Computed values

Within HSE06, a Si dangling bond (backed by two O and one Si) with P in place of the Si near the interface of SiO2 on Si(001) (model 2) (depth in a-SiO<sub>2</sub> = 0.9 Å, relative to interface 1) (remark: one site in one model) is found to have a total spin magnetic moment (q = 0) of 0.00 μB, a d(P–O), shortest bond of the P atom, q = 0 of 1.625 Å and an IAO partial charge on P (charge state 0) of 0.91 e.
Within HSE06, an O vacancy with added 2 H near the interface of monoclinic HfO2(001) on amorphous SiO2 (2.5 Å into the monoclinic HfO2 from interface 1) (remark: one site in one model) is found to have a total spin magnetic moment (q = +2) of 0.00 μB.
H at an interstitial site near the interface between (1-100)-oriented 4H-SiC and its SiO<sub>2</sub> overlayer (5.6 Å into the 4H-SiC from interface 2, bonded to 1 C at charge +1, bonded to 4 Si at charge -1) was studied in HSE06 (remark: one site in one model), where its total spin magnetic moment (q = 0) equals 1 μB, its IAO partial charge on H (charge state 0) equals 0.01 e and its peak single-atom spin from Hirshfeld population analysis, on H, in the 0 charge state equals 0.27 μB.